First-principles data

Formula  Case  Functional  Spin-up minus spin-down electron count in the atom's Voronoi cell [electrons]
baddeleyite-type hafnium oxide  (Nb(Hf) + Fᵢ) complex, charge -2, spin 1, about C1 symmetry, nucleus: O with 2 Hf at 2.00 to 2.01 Å and 1 Nb at 2.09 Å, 2.09 Å from the atom with the most spin  r2SCAN on HSE06 geometries  0.066